## otherwise clean GaN(11-20), reaction N2H4(g) + Cl* → N2H3* + HCl(g) (exchange with a surface group; the molecule's H atom bonds to the surface group's Cl atom, and the rest of the molecule stays on the surface) at a surface Ga atom, a neighbouring N bears H, 1.14 nm² cell
HSE06-D3(BJ)//r2SCAN+rVV10 results
remark: not checked against measurements
reactant adsorption energy (negative if bound): -2.10 eV
ΔE from infinitely separated reactants to infinitely separated products: 0.49 eV

## F-terminated Ge(100)-(2×1) (one F per dimer atom), etch step (*Ge)GeF3 + HF(g) → *GeH + GeF4(g) (HF breaking the last Ge-Ge back bond; once the site has reacted with 2 F2), 1.28 nm² cell
HSE06-D3(BJ)//r2SCAN+rVV10 with a ωB97M-V cluster correction results
remark: not checked against measurements
reactant adsorption energy (negative if bound): -0.57 eV

## Pt(111) clean surface, reaction TiCl4 → TiCl3* + Cl* (dissociative adsorption), 1.07 nm² cell
RPBE//r2SCAN+rVV10 results
remark: not checked against measurements; its electronic state is in doubt
adsorption energy before reaction (negative if bound): 0.37 eV
reaction energy with the separated reactants as the zero of energy, to the product: 0.47 eV

## β-Si₃N₄(0001) surface with 6.0 NH₂/nm² and 6.0 NH/nm², reaction N-H* + Mn(iPr-amd)2 → N-Mn(iPr-amd)* + HiPr-amd (first ligand exchange; iPr-amd = N,N'-diisopropylacetamidinato), 1.50 nm² cell
RPBE//r2SCAN+rVV10 results
remark: not checked against measurements
adsorption energy before reaction (negative if bound): 1.51 eV
reaction energy after desorption of the gaseous product, relative to the separated reactants: 0.94 eV
best-site reaction energy including product desorption, from separated reactants to separated products (best of the sites found): 1.16 eV
pre-desorption reaction energy, from separated reactants to adsorbed products: 2.16 eV
desorption energy of the gaseous product: -1.22 eV

## monoclinic ZrO₂(1̄11) hydroxylated to 4.5 bridging OH/nm², reaction O-Zr(NEt2)3* + H2O → O-Zr(NEt2)2(OH)* + HNEt2 (co-reactant's ligand exchange; following O-H* + Zr(NEt2)4 → O-Zr(NEt2)3* + HNEt2; the grafted Zr is bonded to two O of the surface), 1.33 nm² cell
HSE06-D3(BJ)//r2SCAN+rVV10 results
remark: not checked against measurements
reactant adsorption energy (negative if bound): -1.20 eV
final-state energy with the by-product desorbed, referenced to the isolated reactants (best site found): -0.96 eV

## Si₀.₅Ge₀.₅(100)(2×1)-H with all dimer atoms singly H-terminated, reaction Si-H* + MgCp2 → Si-Mg(C5H5)* + CpH (ligand exchange on a hydrogen-ended surface), 1.22 nm² cell
ωB97M-V//r2SCAN+rVV10 results
remark: not checked against measurements; one random arrangement of the alloy
adsorption energy before reaction (negative if bound): -0.60 eV
reaction energy after desorption of the gaseous product, relative to the separated reactants: 0.62 eV
pre-desorption reaction energy, from separated reactants to adsorbed products: 0.18 eV
desorption energy of the gaseous product: 0.44 eV

## H/Si(111), reaction GaCH3(g) + H* → GaH(CH3)* (insertion in a surface bond) at a surface Si atom, 1.15 nm² cell
r2SCAN+rVV10 results
remark: not checked against measurements
adsorption energy before reaction (negative if bound): -0.34 eV
reaction energy with the separated reactants as the zero of energy, to the product: -1.32 eV

## α-cristobalite SiO₂(101) with a single-silanol density of 4.9 nm⁻², reaction O-AlMe2* + H2O2 → O-AlMe(OMe)* + H2O (oxidant's insertion; following O-H* + AlMe3 → O-AlMe2* + CH4; the grafted Al is bonded to one O and one OH of the surface), 1.63 nm² cell
HSE06-D3(BJ)//r2SCAN+rVV10 results
remark: not checked against measurements
reactant adsorption energy (negative if bound): -0.79 eV
ΔE from infinitely separated reactants to infinitely separated products: -4.24 eV
pre-desorption reaction energy E_rxn (vs. separated reactants): -4.84 eV
desorption energy of the gas-phase product: 0.60 eV